We ran WC on WCr2PtC in P4/mmm (remark: doubtful: it includes the strain energy of another functional's geometry) and found that its formation energy per atom is -0.06 eV atom⁻¹.